Simulation summary

| Crystal | System | Functional | Minimum bond distance r_min(Ir–Ir) [angstrom] | Longest Ir-Ir bond distance [angstrom] | Bond length between surface Ir and adsorbate N [angstrom] |
|---|---|---|---|---|---|
| adsorbate-free Ir (111) facet | surface Ir atom (bonded to 9 Ir, and to N of the adsorbate; 0.1 Å above the adsorbate-free surface's top heavy atom; one of 2 alike) beside intact adsorbed N2H4, coverage 0.98 per nm² | r²SCAN+rVV10 | 2.69 | 2.76 | 2.14 |